We ran r²SCAN on SrAlSi5O2N7 [P1] and found that its magnetic moment per atom is 0.00 Bohr magnetons per atom.
When Sr2La2CoFeO8 [Cmmm] is calculated with r²SCAN, the magnetic moment per atom is 0.00 Bohr magnetons per atom.
When silver tin diselenide [R-3m, no. 166] is calculated with r²SCAN+rVV10, the magnetic moment per atom is 0.00 Bohr magnetons per atom.
When ordered Al2GeSe0.0625S0.9375 [P-4, no. 81] is calculated with r²SCANh, the magnetic moment per atom is 0.00 Bohr magnetons per atom.
When Cu5Zn8 [I-43m] is calculated with r²SCAN, the magnetic moment per atom is 0.00 Bohr magnetons per atom.
When TlCuHfSe3 [Cmcm, no. 63] is calculated with r²SCANh, the magnetic moment per atom is 0.00 Bohr magnetons per atom.
When gadolinium scandium aluminum garnet (Gd3Sc2Al3O12) is calculated with r²SCAN (remark: the magnetic order is undecided), the magnetic moment per atom is 0.00 Bohr magnetons per atom.
We ran r²SCAN on La3AlC3 [P21/c, no. 14] and found that its magnetic moment per atom is 0.00 Bohr magnetons per atom.
When CaCrF4 [I4/mcm, no. 140] is calculated with r²SCAN (remark: the magnetic order is undecided), the magnetic moment per atom is 0.67 Bohr magnetons per atom.
We ran r²SCAN on Cd2Ti3O8 [P63mc, no. 186] and found that its magnetic moment per atom is 0.00 Bohr magnetons per atom.
When La3Ni3Bi [Cmcm, no. 63] is calculated with r²SCAN+rVV10, the magnetic moment per atom is 0.00 Bohr magnetons per atom.
When CaLaCr2O6 [Pmn21] is calculated with r²SCAN, the magnetic moment per atom is 0.00 Bohr magnetons per atom.
We ran r²SCAN on Y2Ni2Cu15 [C2/m, no. 12] and found that its magnetic moment per atom is 0.00 Bohr magnetons per atom.
We ran r²SCAN+rVV10 on orthorhombic distrontium germanide and found that its magnetic moment per atom is 0.00 Bohr magnetons per atom.
We ran r²SCAN on Pd2ZnSi [P21, no. 4] and found that its magnetic moment per atom is 0.00 Bohr magnetons per atom.
We ran HSEsol on Y7CdIn8Te16 [R-3m, no. 166] and found that its magnetic moment per atom is 0.00 Bohr magnetons per atom.